Computed values

acetic acid adsorbed on Ge(111), with one H on each top Ge atom, non-dissociative adsorption, θ = 0.80 nm⁻² / r2SCAN+rVV10 / minimum nonbonded H(ads)···H(surf) distance 1.84 angstrom / largest change in carbon-oxygen bond length on adsorption -0.006 angstrom / largest change in oxygen-hydrogen bond length on adsorption 0.006 angstrom / largest change in carbon-hydrogen bond length on adsorption 0.001 angstrom